Calculated properties

Formula  System  Method  Remark  Result
anatase-phase TiO2 with 1 Zn substituted for Ti and 1 O atom removed in a cell of 16 formula units  min-energy config. found, stress = 0, SG Pm  r2SCAN+rVV10  not checked against measurements  O weight at the valence band maximum (VBM) 0.79; Zn weight at the valence band maximum (VBM) 0.15; Ti weight at the valence band maximum (VBM) 0.07; Ti weight at the conduction band minimum (CBM) 0.97
rutile-structured TiO2 with Ti-site Zr substitution (3 in 8 f.u.)  Cm (No. 8), one SQS, σ_ij = 0  r2SCAN+rVV10  not checked against measurements  O weight at the valence band maximum (VBM) 0.99; Ti weight at the conduction band minimum (CBM) 0.90; O weight at the conduction band minimum (CBM) 0.07
anatase TiO2:Ba,Ta (1 Ba and 2 Ta at Ti sites, 16-formula-unit cell)  lowest in energy of the arrangements tried, cell shape and volume relaxed, space group P1  r2SCAN+rVV10  not checked against measurements  O weight at the valence band maximum (VBM) 0.95; Ti weight at the conduction band minimum (CBM) 0.94
Ruddlesden-Popper Sr4Ti3O10 with 2 Al for Ti and 1 O vacancy in 2 formula units  lowest arrangement found, stress-free, space group Amm2  r2SCAN+rVV10  not checked against measurements  O weight at the valence band maximum (VBM) 0.98; Ti weight at the conduction band minimum (CBM) 0.95
anatase TiO2 with 2 Sc for Ti and 2 Cl for O in 8 formula units  lowest arrangement found, stress-free, space group P1  r2SCAN+rVV10  not checked against measurements  O weight at the valence band maximum (VBM) 0.94; Ti weight at the conduction band minimum (CBM) 0.97
(001) superlattice composed of the perovskites SrTiO3 and LaAlO3  2 + 2 cation planes per period, cell relaxed to zero stress, P4bm  r2SCAN+rVV10  not checked against measurements  O weight at the valence band maximum (VBM) 0.95; Ti weight at the conduction band minimum (CBM) 0.96
a (110) superlattice of rock-salt SrO and BaO  2 and 1 cation planes in turn, stress-free, space group Immm  r2SCAN+rVV10  not checked against measurements  O weight at the valence band maximum (VBM) 0.87; Ba weight at the valence band maximum (VBM) 0.12; Sr weight at the conduction band minimum (CBM) 0.66; Ba weight at the conduction band minimum (CBM) 0.32
(111) superlattice composed of the perovskites SrTiO3 and CaZrO3  2 and 2 cation planes in turn, stress-free, space group R3  r2SCAN+rVV10  not checked against measurements  O weight at the valence band maximum (VBM) 0.96; Ti weight at the conduction band minimum (CBM) 0.80; O weight at the conduction band minimum (CBM) 0.09; Zr weight at the conduction band minimum (CBM) 0.09
perovskite-type BaSnO3  pseudomorphic (111) layer, equibiaxial strain +2%, crystal symmetry R-3m  r2SCAN+rVV10  not checked against measurements; functionals give different space groups  O weight at the valence band maximum (VBM) 1; Sn weight at the conduction band minimum (CBM) 0.71; O weight at the conduction band minimum (CBM) 0.29
Ruddlesden-Popper phase Sr4Ti3O10  pseudomorphic (001) layer, equibiaxial strain +0.5%, crystal symmetry I4/mmm  r2SCAN+rVV10  not checked against measurements  O weight at the valence band maximum (VBM) 0.98; Ti weight at the conduction band minimum (CBM) 0.95
anatase TiO2 with 1 Al for Ti and 1 Sb for Ti in 8 formula units  lowest arrangement found, stress-free, space group P-42m  r2SCAN+rVV10  not checked against measurements  O weight at the valence band maximum (VBM) 0.97; Ti weight at the conduction band minimum (CBM) 0.98
anatase TiO2 with 1 Si for Ti in 8 formula units  (001) film at +2% biaxial strain, space group P-42m  r2SCAN+rVV10  not checked against measurements  O weight at the valence band maximum (VBM) 0.95; Ti weight at the valence band maximum (VBM) 0.05; Ti weight at the conduction band minimum (CBM) 0.98
anatase-type TiO2 containing 2 oxygen vacancies and 4 Ti-site La for every 8 formula units  energetically most favorable arrangement found, stress-free cell (P21/c)  r2SCAN+rVV10  not checked against measurements; the anatase cell is probably only metastable; the anatase cell is partly reconstructed  O weight at the valence band maximum (VBM) 0.96; Ti weight at the conduction band minimum (CBM) 0.83; La weight at the conduction band minimum (CBM) 0.09; O weight at the conduction band minimum (CBM) 0.08
(Mg + Ta)-doped rutile TiO2 (12-f.u. cell, Ti sites substituted with 4 Mg and 8 Ta)  energetically most favorable arrangement found, stress-free cell (P42/mnm)  r2SCAN+rVV10  not checked against measurements  O weight at the valence band maximum (VBM) 1; Ta weight at the conduction band minimum (CBM) 0.91; O weight at the conduction band minimum (CBM) 0.09
Ruddlesden-Popper Sr3Ti2O7 with 2 Hf for Ti in 2 formula units  lowest arrangement found, stress-free, space group Cc  r2SCAN+rVV10  not checked against measurements  O weight at the valence band maximum (VBM) 0.97; Ti weight at the conduction band minimum (CBM) 0.92; O weight at the conduction band minimum (CBM) 0.05
(Mg + Ta)-doped rutile TiO2 (8-f.u. cell, Ti sites substituted with 1 Mg and 2 Ta)  stress-free orthorhombic cell (Imm2), most stable ordering examined  r2SCAN+rVV10  not checked against measurements  O weight at the valence band maximum (VBM) 0.98; Ti weight at the conduction band minimum (CBM) 0.88; Ta weight at the conduction band minimum (CBM) 0.06; O weight at the conduction band minimum (CBM) 0.05